r²SCAN gives MgFeP [P4/nmm] an energy of formation of -0.5 eV per atom. r²SCAN+rVV10 predicts that Sc5Se8 [C2/m] has an energy of formation of -1.8 eV per atom. r²SCAN gives Nb4NiGe [I422] an energy of formation of -0.3 eV per atom. r²SCAN+rVV10 gives orthorhombic Ag3 Te4 Ti1 [Cmmm, No. 65] an energy of formation of -0.2 eV per atom. r²SCAN predicts that orthorhombic B2 Ca1 Ir1 Ru2 [Cmmm, No. 65] has an energy of formation of -0.4 eV per atom. r²SCAN predicts that rhombohedral Mg1 N2 Zr1 [R-3m, No. 166] has an energy of formation of -1.6 eV per atom. r²SCAN gives tetragonal B4 Os4 Th1 [P42/n, No. 86] an energy of formation of -0.5 eV per atom. optB86b-vdW predicts that trigonal Ge2 Te3 [P-31m, No. 162] has an energy of formation of 0.0 eV per atom. HSE predicts that tetragonal Ba2 Cd1 Ge2 O7 [P-421m, No. 113] has an energy of formation of -2.2 eV per atom. r²SCAN gives Cu2TeBr [I-42d] an energy of formation of -0.2 eV per atom. r²SCAN gives orthorhombic Au1 Ga3 V12 [Pmmm, No. 47] an energy of formation of -0.2 eV per atom. r²SCAN gives trigonal F1 O1 Ti6 [P-31c, No. 163] an energy of formation of -1.3 eV per atom. r²SCAN predicts that SrNd4Si3O13 [P63] has an energy of formation of -3.5 eV per atom. r²SCAN+U gives triclinic Cu9 O32 P8 [P-1, No. 2] an energy of formation of -1.6 eV per atom. r²SCAN gives tetragonal Fe5 Ir7 [I-4m2, No. 119] an energy of formation of -0.1 eV per atom. r²SCAN+U gives orthorhombic Cr2 Ge1 O8 Se1 [Cmmm, No. 65] an energy of formation of -1.7 eV per atom. r²SCAN gives tetragonal Ge1 Th2 [I4/mcm, No. 140] an energy of formation of -0.6 eV per atom. r²SCANh gives monoclinic O8 Pb2 Ti3 [P21/m, No. 11] an energy of formation of -2.7 eV per atom. r²SCAN+rVV10 gives trigonal Bi2 La1 Mg2 [P-3m1, No. 164] an energy of formation of -0.6 eV per atom. r²SCAN+rVV10 gives orthorhombic Hg1 Mg2 S3 [Cmc21, No. 36] an energy of formation of -1.2 eV per atom. r²SCAN gives monoclinic Ba2 H10 Mg3 [C2/m, No. 12] an energy of formation of -0.5 eV per atom. r²SCAN predicts that monoclinic O8 Sb3 Ta1 [Pc, No. 7] has an energy of formation of -2.0 eV per atom. r²SCAN+rVV10 predicts that perovskite calcium metastannate has an energy of formation of -2.6 eV per atom. r²SCAN+rVV10 gives orthorhombic Ga1 Mg2 Sn1 [Amm2, No. 38] an energy of formation of -0.1 eV per atom. r²SCAN gives orthorhombic Ba2 Pd2 Sn1 [Fdd2, No. 43] an energy of formation of -0.8 eV per atom. r²SCAN predicts that monoclinic Ba1 Cd1 In1 [C2/m, No. 12] has an energy of formation of -0.5 eV per atom. r²SCAN gives In2SbP [I-42d] an energy of formation of -0.3 eV per atom. r²SCAN+U gives Bi17W3O33 [P1] an energy of formation of -1.5 eV per atom. r²SCAN gives tetragonal Se4 V5 [I4/m, No. 87] (spin polarisation off) an energy of formation of -0.7 eV per atom. r²SCAN gives Mo3N2 [C2/m] an energy of formation of -0.4 eV per atom. r²SCAN+rVV10 predicts that monoclinic Bi4 Cd1 Se7 [P21/m, No. 11] has an energy of formation of -0.5 eV per atom. r²SCAN gives orthorhombic Ba3 Ir1 [Pnma, No. 62] an energy of formation of -0.1 eV per atom.